First-principles data

[r²SCAN] Y3Zn4Al7 (space group C2/m), Ga substituting for Zn (9-fold site), 1 in 12: density of states within about 0.4 eV of the Fermi energy = 0.334 states/eV per atom